Computed values

* non-crystalline Ga-Zn oxide of metal composition Ga:Zn = 2:1, O atom (bonded to 2 Ga and 1 Zn; 2.82 Å from the defect) at an O vacancy holding one H (charge -1; as H on metal; the missing O was bonded to 3 Ga; nearest metals Ga at 1.8 Å, Ga at 2.4 Å, Ga at 2.5 Å, Ga at 2.6 Å and Zn at 3.0 Å): r2SCAN (remark: not checked against measurements; a learned potential made the glass; metals trap two of the electrons, and in HSE06 such forms are almost never as stable as charge +1; without the cell's charged background, about 0.2 eV higher per unit of positive charge; with the core hole its sign may differ) initial-state contribution to the O 1s binding energy shift from the average over O atoms in the defect-free film -0.52 eV, initial-state oxygen 1s core-electron binding energy minus that of the same atom without the defect -0.05 eV
* InGaZnO₄ in the amorphous phase, O atom (bonded to 2 In and 1 Ga; 2.53 Å from the defect) at an O vacancy holding two H (charge +2; as one H on metal and a hydroxyl; the missing O was bonded to 2 Ga and 1 Zn; nearest metals Ga at 1.8 Å, Ga at 1.9 Å, Zn at 2.5 Å, Zn at 3.9 Å and Ga at 3.9 Å): r2SCAN (remark: not checked against measurements; a learned potential made the glass; without the cell's charged background, about 0.2 eV higher per unit of positive charge; with the core hole its sign may differ) initial-state contribution to the O 1s binding energy shift from the average over O atoms in the defect-free film -0.22 eV, initial-state oxygen 1s core-electron binding energy minus that of the same atom without the defect -0.03 eV
* Ga₂O₃ in the amorphous phase, O atom (bonded to 3 Ga; 3.81 Å from the defect) (the lower in shift of 2 such) at interstitial H (charge +1; as a hydroxyl; nearest metals Ga at 2.3 Å, Ga at 2.4 Å, Ga at 2.5 Å, Ga at 2.7 Å and Ga at 3.1 Å): r2SCAN (remark: not checked against measurements; a learned potential made the glass; without the cell's charged background, about 0.2 eV higher per unit of positive charge; with the core hole its sign may differ) initial-state contribution to the O 1s binding energy shift from the average over O atoms in the defect-free film -0.51 eV, initial-state oxygen 1s core-electron binding energy minus that of the same atom without the defect 0.04 eV
* amorphous In-Ga oxide (In:Ga = 1:1), O atom (bonded to 3 In; 3.11 Å from the defect) at an O vacancy holding one H (charge -1; as H on metal; the missing O was bonded to 2 In and 1 Ga; nearest metals In at 1.8 Å, In at 2.1 Å, Ga at 2.1 Å, In at 3.7 Å and Ga at 3.7 Å): r2SCAN (remark: not checked against measurements; a learned potential made the glass; metals trap two of the electrons, and in HSE06 such forms are almost never as stable as charge +1; without the cell's charged background, about 0.2 eV higher per unit of positive charge; with the core hole its sign may differ) initial-state contribution to the O 1s binding energy shift from the average over O atoms in the defect-free film -0.01 eV, initial-state oxygen 1s core-electron binding energy minus that of the same atom without the defect -0.04 eV
* amorphous In-Ga-Zn oxide (In:Ga:Zn = 3:1:2), O atom (bonded to 3 In and 1 Zn; 3.57 Å from the defect) at interstitial H (charge -1; as a hydroxyl; nearest metals Zn at 2.2 Å, In at 2.4 Å, In at 2.6 Å, In at 2.7 Å and Ga at 3.0 Å): r2SCAN (remark: not checked against measurements; a learned potential made the glass; metals trap two of the electrons, and in HSE06 such forms are almost never as stable as charge +1; without the cell's charged background, about 0.2 eV higher per unit of positive charge; with the core hole its sign may differ) initial-state contribution to the O 1s binding energy shift from the average over O atoms in the defect-free film 0.20 eV, initial-state oxygen 1s core-electron binding energy minus that of the same atom without the defect 0.06 eV
* amorphous In2O3, O atom (bonded to 4 In; 3.20 Å from the defect) at an O vacancy (charge 0; the missing O was bonded to 3 In; nearest metals In at 1.5 Å, In at 2.0 Å, In at 2.3 Å, In at 3.4 Å and In at 3.6 Å): r2SCAN (remark: not checked against measurements; a learned potential made the glass; it may ionize in a larger cell; with the core hole its sign may differ) initial-state contribution to the O 1s binding energy shift from the average over O atoms in the defect-free film 0.08 eV, initial-state oxygen 1s core-electron binding energy minus that of the same atom without the defect 0.00 eV
* amorphous In-Ga-Zn-O (In:Ga:Zn = 2:1:1), O atom (bonded to 1 In and 3 Zn; 1.99 Å from the defect) at interstitial H (charge -1; as a hydroxyl; nearest metals In at 2.6 Å, Zn at 2.6 Å, In at 2.6 Å, In at 2.6 Å and Zn at 2.7 Å): r2SCAN (remark: not checked against measurements; a learned potential made the glass; it may ionize in a larger cell; metals trap two of the electrons, and in HSE06 such forms are almost never as stable as charge +1; without the cell's charged background, about 0.2 eV higher per unit of positive charge; with the core hole its sign may differ) initial-state contribution to the O 1s binding energy shift from the average over O atoms in the defect-free film -0.02 eV, initial-state oxygen 1s core-electron binding energy minus that of the same atom without the defect -0.52 eV
* amorphous In-Ga-Zn-O (In:Ga:Zn = 1:3:6), O atom (bonded to 1 In, 1 Ga and 1 Zn; 3.25 Å from the defect) at an O vacancy holding one H (charge +1; as H on metal; the missing O was bonded to 1 In, 1 Ga and 1 Zn; nearest metals Ga at 2.0 Å, Zn at 2.3 Å, In at 2.7 Å, Zn at 3.3 Å and Zn at 3.5 Å): r2SCAN (remark: not checked against measurements; a learned potential made the glass; includes a lasting rearrangement of the glass; without the cell's charged background, about 0.2 eV higher per unit of positive charge; with the core hole its sign may differ) initial-state contribution to the O 1s binding energy shift from the average over O atoms in the defect-free film -0.70 eV, initial-state oxygen 1s core-electron binding energy minus that of the same atom without the defect -0.04 eV
* amorphous In-Ga-Zn-O (In:Ga:Zn = 1:1:2), O atom (bonded to 2 In, 1 Ga and 1 Zn; 3.99 Å from the defect) at an O vacancy (charge 0; the missing O was bonded to 3 In and 1 Zn; nearest metals In at 1.8 Å, Zn at 1.8 Å, In at 2.2 Å, In at 2.9 Å and Zn at 3.7 Å): r2SCAN (remark: not checked against measurements; a learned potential made the glass; with the core hole its sign may differ) initial-state contribution to the O 1s binding energy shift from the average over O atoms in the defect-free film 0.04 eV, initial-state oxygen 1s core-electron binding energy minus that of the same atom without the defect -0.15 eV
* amorphous In-Ga-Zn-O (In:Ga:Zn = 5:1:6), O atom (bonded to 1 Ga and 3 Zn; 2.60 Å from the defect) at interstitial H (charge -1; as a hydroxyl; nearest metals Zn at 2.5 Å, In at 2.6 Å, In at 2.6 Å, Ga at 2.7 Å and Zn at 2.9 Å): r2SCAN (remark: not checked against measurements; a learned potential made the glass; it may ionize in a larger cell; metals trap two of the electrons, and in HSE06 such forms are almost never as stable as charge +1; without the cell's charged background, about 0.2 eV higher per unit of positive charge; with the core hole its sign may differ) initial-state contribution to the O 1s binding energy shift from the average over O atoms in the defect-free film 0.06 eV, initial-state oxygen 1s core-electron binding energy minus that of the same atom without the defect -0.09 eV
* amorphous In-Ga-Zn oxide (In:Ga:Zn = 1:3:2), O atom (bonded to 1 In, 1 Ga and 1 Zn; 3.86 Å from the defect) at interstitial H (charge +1; as a hydroxyl; nearest metals Zn at 2.4 Å, In at 2.4 Å, Zn at 2.5 Å, Zn at 2.7 Å and Zn at 2.7 Å): r2SCAN (remark: not checked against measurements; a learned potential made the glass; without the cell's charged background, about 0.2 eV higher per unit of positive charge; with the core hole its sign may differ) initial-state contribution to the O 1s binding energy shift from the average over O atoms in the defect-free film -0.38 eV, initial-state oxygen 1s core-electron binding energy minus that of the same atom without the defect 0.13 eV
* amorphous In-Ga-Zn oxide (In:Ga:Zn = 2:1:2), O atom (bonded to 3 In; 1.67 Å from the defect) at interstitial H (charge -1; as a hydroxyl; nearest metals In at 2.6 Å, Zn at 2.7 Å, In at 2.7 Å, In at 2.7 Å and In at 2.8 Å): r2SCAN (remark: not checked against measurements; a learned potential made the glass; it may ionize in a larger cell; metals trap two of the electrons, and in HSE06 such forms are almost never as stable as charge +1; includes a lasting rearrangement of the glass; without the cell's charged background, about 0.2 eV higher per unit of positive charge; with the core hole its sign may differ) initial-state contribution to the O 1s binding energy shift from the average over O atoms in the defect-free film 0.35 eV, initial-state oxygen 1s core-electron binding energy minus that of the same atom without the defect 0.25 eV
* amorphous In-Ga-Zn-O (In:Ga:Zn = 2:2:1), O atom (bonded to 2 In, 1 Ga and 1 Zn; 3.26 Å from the defect) at interstitial H (charge -1; as a hydroxyl; nearest metals Zn at 2.5 Å, Ga at 2.5 Å, In at 2.8 Å, Zn at 2.8 Å and In at 3.0 Å): r2SCAN (remark: not checked against measurements; a learned potential made the glass; metals trap two of the electrons, and in HSE06 such forms are almost never as stable as charge +1; without the cell's charged background, about 0.2 eV higher per unit of positive charge; with the core hole its sign may differ) initial-state contribution to the O 1s binding energy shift from the average over O atoms in the defect-free film -0.47 eV, initial-state oxygen 1s core-electron binding energy minus that of the same atom without the defect -0.34 eV
* amorphous In-Zn oxide (In:Zn = 1:3), O atom (bonded to 4 Zn; 3.46 Å from the defect) at interstitial H (charge -1; as H on metal; nearest metals Zn at 1.6 Å, Zn at 1.9 Å, In at 2.7 Å, Zn at 2.9 Å and Zn at 2.9 Å): r2SCAN (remark: not checked against measurements; a learned potential made the glass; usually not the lowest form at this charge; includes a lasting rearrangement of the glass; without the cell's charged background, about 0.2 eV higher per unit of positive charge; with the core hole its sign may differ) initial-state contribution to the O 1s binding energy shift from the average over O atoms in the defect-free film -0.42 eV, initial-state oxygen 1s core-electron binding energy minus that of the same atom without the defect 0.12 eV
* non-crystalline In-Zn oxide of metal composition In:Zn = 5:1, O atom (bonded to 4 In; 3.93 Å from the defect) at an O vacancy (charge 0; the missing O was bonded to 4 In; nearest metals In at 2.0 Å, In at 2.1 Å, In at 2.3 Å, In at 2.4 Å and In at 3.5 Å): r2SCAN (remark: not checked against measurements; a learned potential made the glass; it may ionize in a larger cell; with the core hole its sign may differ) initial-state contribution to the O 1s binding energy shift from the average over O atoms in the defect-free film 0.36 eV, initial-state oxygen 1s core-electron binding energy minus that of the same atom without the defect -0.08 eV
* amorphous In-Ga oxide (In:Ga = 1:5), O atom (neighbours Ga at 1.85 Å (which has 4 O), Ga at 1.92 Å (5 O), Ga at 1.98 Å (5 O)), defect-free, quenched sample 1: r2SCAN (remark: not checked against measurements; a learned potential made the glass) initial-state contribution to the O 1s binding energy shift from the average over O atoms in the defect-free film -0.16 eV